First-principles data

crystal  symmetry  system  functional  result
Al<sub>5</sub>NiMo<sub>2</sub>  #123  neutral missing Ni atom, periodic cell with 32 atoms  r2SCAN  density of states within about 0.4 eV of the Fermi level 0.438 states/eV per atom; spin polarisation near the Fermi level -41.60 %; net spin moment of the cell 2.423 μB; largest spin moment on one atom 0.653 μB
ordered Hf<sub>0.2</sub>Ti<sub>0.8</sub>C  #166  neutral missing C atom (site 1 of 3), periodic cell with 40 atoms  PBEsol  density of states within about 0.4 eV of the Fermi level 0.197 states/eV per atom